Computed values

Zn$_2$Cu in P4/nmm, -3.6% (001) biaxial strain by PET-OMat-S (machine-learned potential) (remark: without LO-TO splitting) -> highest phonon wavenumber at q = 0 (without LO–TO splitting) 208 1/cm